Simulation summary

| Compound | System | Method | Remark | Result |
|---|---|---|---|---|
| substrate-free Hf0.5Zr0.5O2 film 5 cation layers thick, cut parallel to the (101) plane of the tetragonal P42/nmc crystal | orientation given for a 3.6 Å × 3.6 Å × 5.2 Å cell, alternating hafnium and zirconium planes, 1×2 lateral cell, bare surfaces | r2SCAN+rVV10 | not checked against measurements | cation interlayer distance d_1,2, counted from the higher-vacuum-level face 2.903 Å; cation interlayer distance d_2,3, counted from the higher-vacuum-level face 2.941 Å; cation interlayer distance d_3,4, counted from the higher-vacuum-level face 2.948 Å; cation interlayer distance d_4,5, counted from the higher-vacuum-level face 2.905 Å |
| free-standing HfO2 slab (parent phase: polar orthorhombic Pca21, orientation: (110), cation layers: 8) | bare slab, in-plane cell relaxed, areas taken before relaxation, polar axis [001] | r2SCAN+rVV10 | not checked against measurements | separation of cation layers 1 and 2 (layer 1 outermost, mean of the two faces) 1.284 Å; separation of cation layers 2 and 3 (layer 1 outermost, mean of the two faces) 2.212 Å; separation of cation layers 3 and 4 (layer 1 outermost, mean of the two faces) 1.476 Å; separation of cation layers 4 and 5 (layer 1 outermost, mean of the two faces) 2.115 Å |
| a free-standing (112) film of 8 cation layers cut from tetragonal (P42/nmc) ZrO2 | indexed on a 3.6 × 3.6 × 5.2 Å cell, 1×2 cell, bare | r2SCAN+rVV10 | not checked against measurements; it may have no barrier to the lower form; only metastable | cation interlayer distance d_1,2, counted from the higher-vacuum-level face 1.590 Å; cation interlayer distance d_2,3, counted from the higher-vacuum-level face 1.933 Å; cation interlayer distance d_3,4, counted from the higher-vacuum-level face 1.766 Å; cation interlayer distance d_4,5, counted from the higher-vacuum-level face 1.878 Å; cation interlayer distance d_5,6, counted from the higher-vacuum-level face 1.727 Å; cation interlayer distance d_6,7, counted from the higher-vacuum-level face 2.058 Å |
| a free-standing (100) film of 6 cation layers cut from β (C2/m) Ga2O3 | indexed on a 12.2 × 3.0 × 5.8 Å cell, 2×1 cell, with 1 × (O replaced by 2 F) on each face per 35 Å² cell | r2SCAN+rVV10 | not checked against measurements | separation of cation layers 1 and 2 (layer 1 outermost, mean of the two faces) 2.977 Å; separation of cation layers 2 and 3 (layer 1 outermost, mean of the two faces) 2.970 Å; separation of cation layers 3 and 4 (layer 1 outermost, mean of the two faces) 2.969 Å |
| free-standing (101)-cut membrane of rutile-structured TiO2 (P42/mnm) comprising 6 cationic layers | 2×1 supercell, 5 H2O adsorbed on each surface per 50 Å² cell | r2SCAN+rVV10 | not checked against measurements; some molecules are loosely bound and turn easily; sensitive to the arrangement of H | cation interlayer distance d_1,2, counted from the higher-vacuum-level face 2.468 Å; cation interlayer distance d_2,3, counted from the higher-vacuum-level face 2.497 Å; cation interlayer distance d_3,4, counted from the higher-vacuum-level face 2.464 Å; cation interlayer distance d_4,5, counted from the higher-vacuum-level face 2.516 Å; cation interlayer distance d_5,6, counted from the higher-vacuum-level face 2.433 Å |